With PBEsol on rescaled r²SCAN geometries, we obtain for a free-standing [100] nanowire (d = 1.56 nm) of cubic Au (space group Fm3̄m, cubic) (periodic cell of 45 atoms, current parallel to the wire, at 300 K) (remark: not checked against measurements) a ballistic conductance (Fermi level shifted by -0.2 eV) of 18.3 G₀, a ballistic conductance (Fermi level shifted by -0.1 eV) of 18.4 G₀, a ballistic conductance (Fermi level shifted by +0.1 eV) of 20.2 G₀ and a ballistic conductance (Fermi level shifted by +0.2 eV) of 17.6 G₀.